Simulation summary

Q: What does vdW-DF-cx give for trigonal ZrTa₂C₃ in P3̄m1?
A: The density of states within about 0.4 eV of the Fermi energy is 0.301 states/eV per atom.

Q: What does PET-OMAD-S (machine-learned potential) give for cubic Sc₄MgZnS₈ in F4̄3m?
A: The compression modulus is 75 GPa.

Q: What does HSE06@PBE give for a 2D slab of trigonal HfSSe in P3m1 (5 layers thick)?
A: The calculated energy gap is 1.4 eV.

Q: What does DFT (PBEsol) give for orthorhombic WCoIr in Imma (remark: doubtful: the cell and its end members may not have kept one structure)?
A: The enthalpy of mixing ΔH_mix from the Fd3̄m end members WCo₂ and WIr₂ is -107.1 meV/atom.

Task: estimate the TPSS result for a neutral hafnium vacancy (V_{Hf}) in tetragonal HfZrGe₂S₂ in P4mm (relative to the pure elements, supercell of 24 atoms) (remark: doubtful: it includes the strain energy of another functional's geometry).
Answer: formation energy E_f 3.3 eV

Task: estimate the hybrid DFT (HSE06) result for a monoclinic SnGeSi(0 1 0) slab in Cm (hydrogen-terminated film, 4.2 Å thick).
Answer: calculated smallest direct gap 2.680 eV

Q: What does DFT (PBE) give for neutral interstitial hydrogen (Hᵢ) in trigonal In₃AlGa₂P₃As₃ in P31m (relative to the pure elements, supercell of 36 atoms) (remark: doubtful)?
A: The formation energy E_f is 1.3 eV.

Q: What does revPBE+D3 give for a 6H-zinc(II) sulfide(101̄0) slab (7.5 Å thick film)?
A: The surface energy γ is 1.2 J/m^2.

Q: What does DFT (LDA) give for the (0001) surface of Ti2O3 in R-3c (9.2 Å film)?
A: The work function is 3.4 eV.
In experiments on Ti2O3 (R-3c), the work function is 3.9 eV (single crystal, (10-12) face, UHV cleaved).

Task: estimate the DFT (PBE) result for a (100) film of AlSb (about 14 Å thick, with P for the outermost Sb).
Answer: work function 4.4 eV

Q: What does DFT (PBE) give for a neutral carbon vacancy (V_{C}) in rhombohedral In₂CS in R3m (simulation box of 28 atoms)?
A: The avg. 1NN radial relaxation around the defect (+ outward, − inward) is 0.040 angstrom and the largest host-atom relaxation distance is 0.733 angstrom.

Task: estimate the DFT (LDA) result for a cadmium dopant on a gallium site (Cd_{Ga}) (site 3 of 6) in a sheet of Ga₆SeS₅ (1/18 substitution).
Answer: cell parameter a 3.623 angstrom, length of lattice vector b 18.81 angstrom, height difference Δz between the highest and lowest atoms 4.774 angstrom, doped-site bond distance d_avg, averaged over the 4 nearest neighbours 2.483 angstrom and relative change in area per atom 1.804 %

Task: estimate the PET-MAD-S 1.6 (machine-learned potential) result for monoclinic TaNbAsP in Pc.
Answer: E_f -0.9 eV/atom

Q: What does hybrid DFT (HSE06) give for a 2D slab of boron antimonide?
A: The valence band maximum below the vacuum level is 4.7 eV.

Task: estimate the DFT (PBE) result for a slab model of the (001) surface of lutetium monosulfide (approximately 11 Å thick, with Zr on the outermost Lu sites).
Answer: work function 3.2 eV

Q: What does DFT (PBEsol) give for a MnP-type iridium monosilicide(0 0 1) slab in Pnma (9.4 Å thick film)?
A: The mean nearest-neighbour distance is 2.384 angstrom, the film thickness (nucleus to nucleus) is 8.236 angstrom and the minimum interatomic distance is 2.373 angstrom.